Calculated properties

OFR2 run on LiCuAl2Se4 (I-4), neutral Li vacancy, 64-atom cell, from the pure elements (remark: doubtful: it includes the strain energy of another functional's geometry) finished: formation energy E_f = 2.69 eV
r2SCAN+rVV10 run on orthorhombic Y2Zn3Ge (Fmmm), neutral Ne_{i}, supercell size: 36 atoms, reference: pure elements (remark: doubtful: it includes the strain energy of another functional's geometry) finished: formation energy E_f = 2.66 eV
MACE-MPA-0+D3(BJ) (machine-learned potential) run on Rb2ThCl2I4 (C2/m), neutral Th vacancy, 36-atom cell, from the pure elements finished: formation energy E_f = 8.95 eV
PET-OMAD-S (machine-learned potential) run on tetragonal Hf2Pd9Bi (P4/mmm), neutral v_{Pd} (site 4 of 4), supercell size: 24 atoms, reference: pure elements finished: formation energy E_f = 1.55 eV
hybrid DFT (HSE06) run on Zr3AlO (Cmcm), neutral H interstitial, 30-atom cell, from the pure elements (remark: doubtful: it includes the strain energy of another functional's geometry) finished: formation energy E_f = -0.60 eV
r2SCAN+SOC run on trigonal Sr3Mg2Au4Ga2 (P-3m1), neutral v_{Sr} (next to 6 Au, 3 Ga and 3 Mg), supercell size: 44 atoms, reference: pure elements (remark: doubtful: it includes the strain energy of another functional's geometry) finished: formation energy E_f = 2.66 eV
r2SCAN+D3(BJ) run on monoclinic KHO (P2_1/c), neutral He_{i}, supercell size: 24 atoms, reference: pure elements finished: formation energy E_f = 0.49 eV
DFT (PBEsol) run on orthorhombic W3MoSe6Te2 (Imm2), neutral Mo_{Te}, supercell size: 24 atoms, reference: pure elements (remark: doubtful: it includes the strain energy of another functional's geometry) finished: formation energy E_f = 4.27 eV
DFT (r2SCAN) run on tetragonal Ti2MnIr2CoAl2 (P-4m2), neutral Co_{Mn}, supercell size: 32 atoms, reference: pure elements (remark: doubtful) finished: formation energy E_f = -0.82 eV
DFT (PBEsol) run on orthorhombic Hf5TaRu6 (Immm), neutral Ta_{Hf} (site 1 of 3), supercell size: 24 atoms, reference: pure elements finished: formation energy E_f = 1.03 eV
DFT (r2SCAN) run on orthorhombic CsCuZnSe2 (Cmme), neutral v_{Zn}, supercell size: 30 atoms, reference: pure elements finished: formation energy E_f = 2.31 eV
r2SCAN+SOC run on orthorhombic HfPd6Zn5 (Cmmm), neutral Zn_{Pd} (next to 2 Hf, 4 Pd and 6 Zn), supercell size: 36 atoms, reference: pure elements (remark: doubtful: it includes the strain energy of another functional's geometry) finished: formation energy E_f = 1.50 eV